DFT results

| formula | symmetry | system | theory | surface energy [J/m²] |
|---|---|---|---|---|
| tetragonal WO3 | P4/ncc | (100) surface, 10.7 Å film | PET-OMAD-S (machine-learned potential) | 0.88 |